VNb2S6 [P-31m] / rVV10 / formation energy referenced to the P-3m1 phases of VS2 and NbS2 1.168 meV atom⁻¹ / Hill-averaged Poisson ratio 0.227